We ran WC on the (112̄0) surface of trigonal GaSiO₃ [#162] (4.7 Å thick) (remark: doubtful: it includes the strain energy of another functional's geometry) and found that its surface energy is 1.19 J/m².

When the (001) surface of tetragonal Hf₂Sb [#139] (18.9 Å thick) is calculated with DFT-LDA (remark: doubtful: it includes the strain energy of another functional's geometry), the surface energy is 2.57 J/m².